Formula & Symmetry & Case & Method & Remark & Result \\
\hline
tetragonal Ag2YSr & P4/mmm & - & PBEsol & - & mean Fermi velocity 4.459 10⁵ m/s; shear modulus (Hill average) 22.78 GPa; Young's modulus (Hill average) 58.95 GPa; elastic constant C11 72.11 GPa; elastic constant C12 36.27 GPa; elastic constant C13 33.04 GPa \\
triclinic GaAlIn2B2P6 & P1 & - & r2SCAN & - & lattice constant a 6.484 Å; lattice constant b 6.487 Å; lattice constant c 6.549 Å; density 3.969 g/cm³; mean distance to the nearest neighbour 2.152 Å \\
rhombohedral Au2NiSr & R3m & - & HSE06 & without LO-TO splitting & highest zone-center phonon 193 cm⁻¹ \\
orthorhombic NiCsH & Cmcm & on the lattice of FrNiH & HSE06 & doubtful & calculated band gap 0.55 eV \\
trigonal VHfI6 & P-31m & - & PET-OMat-S+D3(BJ) (machine-learned potential) & not the ground state & bulk modulus 12 GPa \\
cubic SnAgCd2 & F-43m & - & PBEsol & doubtful: the cell is unstable against strain in DFT & elastic constant C11 50.46 GPa; elastic constant C12 73.03 GPa; elastic constant C44 1.95 GPa \\
tetragonal CdAs2 & I4122 & - & optPBE-vdW & - & volume 26.7 Å³ per atom \\
monoclinic Zn2CdMgTeS3 & Cm & - & LDA & - & volume 23.0 Å³ per atom \\
rhombohedral ZnPdCe2O6 & R-3 & - & PBEsol & doubtful: the cell is unstable against strain in DFT & elastic constant C11 150.3 GPa; elastic constant C12 207.5 GPa; elastic constant C13 71.36 GPa; elastic constant C33 135.5 GPa; elastic constant C44 34.11 GPa \\
orthorhombic Sc4As3Se & Cmmm & - & r2SCAN+rVV10 & doubtful: it includes the strain energy of another functional's geometry & formation energy -1.73 eV per atom \\
tetragonal AlCd8 & I4/mmm & - & HSE06 & - & formation energy 0.05 eV per atom \\
Mg2Co3Ga & R-3m & +1% biaxial strain in the (0001) plane & SevenNet-l3i5 (machine-learned potential) & without LO-TO splitting & highest zone-center phonon 312 cm⁻¹ \\